* 4H-silicon carbide, silicon-site boron next to silicon-site boron (B_Si–B_Si), 4H polytype, charge -1, spin 1/2, on the hexagonal site of Si and the hexagonal site of Si, about C1 symmetry, nucleus: C with 4 Si at 1.88 to 1.89 Å, 2.96 Å from the atom with the most spin: PBEsol on HSE06 geometries isotropic ¹³C hyperfine coupling constant 11.0 MHz, anisotropic ¹³C HFC A_aniso (A∥ = A_iso + 2A_aniso) 4.09 MHz, net spin within the atom's Voronoi cell 0.038 electrons